First-principles data

- NbCo2NiSi2 (Pmn21): PBEsol ΔH_f -0.59 eV per atom
- LiCaF3 (Cmcm): PBE ΔH_f -3.35 eV per atom
- LiIn (R-3m): rSCAN (remark: doubtful: it includes the strain energy of another functional's geometry) ΔH_f -0.22 eV per atom
- NbSi7C8 (Cm): SevenNet-0 (machine-learned potential) ΔH_f -0.20 eV per atom
- YFe2RhGe2 (Cmmm): PBE ΔH_f -0.48 eV per atom
- WTe3O12 (Pmm2): rev-vdW-DF2 ΔH_f -1.03 eV per atom
- WP (P-6m2): r2SCAN ΔH_f -0.41 eV per atom
- AuCuSn2 (Pmma): r2SCAN (remark: doubtful: it includes the strain energy of another functional's geometry) ΔH_f -0.05 eV per atom